Q: What does PBE0-D3(BJ) give for the gas-phase reaction Te(NMe2) → Te + NMe2?
A: The Te-N distance to the leaving ligand in the reactant is 1.976 Å, the total Wiberg-Mayer bond order to the leaving ligand is 1.20, the relaxed force constant of the bond that breaks is 360 N/m, the Bader charge on the leaving ligand in the reactant is -0.30 e and the electronic dissociation energy to unrelaxed fragments is 222 kJ/mol.

Q: What does PBE0-D3(BJ) give for the gas-phase reaction Te(hmds)2 → Te(hmds) + hmds (hmds: bis(trimethylsilyl)amido)?
A: The Te-N distance to the leaving ligand in the reactant is 2.032 Å, the total Wiberg-Mayer bond order to the leaving ligand is 0.87, the relaxed force constant of the bond that breaks is 259 N/m, the Bader charge on the leaving ligand in the reactant is -0.46 e and the electronic dissociation energy to unrelaxed fragments is 269 kJ/mol.

Task: estimate the PBE0-D3(BJ) result for the gas-phase reaction TeMe(NHtBu) → TeMe + NHtBu.
Answer: Te-N distance to the leaving ligand in the reactant 2.027 Å, total Wiberg-Mayer bond order to the leaving ligand 0.92, relaxed force constant of the bond that breaks 238 N/m, Bader charge on the leaving ligand in the reactant -0.42 e and electronic dissociation energy to unrelaxed fragments 237 kJ/mol

Q: What does PBE0-D3(BJ) give for the gas-phase reaction TeCl(NCO) → TeCl + NCO?
A: The Te-N distance to the leaving ligand in the reactant is 1.999 Å, the total Wiberg-Mayer bond order to the leaving ligand is 0.81, the relaxed force constant of the bond that breaks is 217 N/m, the Bader charge on the leaving ligand in the reactant is -0.55 e and the electronic dissociation energy to unrelaxed fragments is 276 kJ/mol.

Q: What does PBE0-D3(BJ) give for the gas-phase reaction TeMe(NCO) → TeMe + NCO?
A: The Te-N distance to the leaving ligand in the reactant is 2.013 Å, the total Wiberg-Mayer bond order to the leaving ligand is 0.78, the relaxed force constant of the bond that breaks is 251 N/m, the Bader charge on the leaving ligand in the reactant is -0.60 e and the electronic dissociation energy to unrelaxed fragments is 286 kJ/mol.